Computed values

When CuF₁₂FeNa₄Zn₂ in #8 is calculated with optPBE-vdW (remark: doubtful: it includes the strain energy of another functional's geometry), the energy of mixing from Na2ZnFeF6 and Na2ZnCuF6 in the Amm2 structure is -16.94 meV/atom.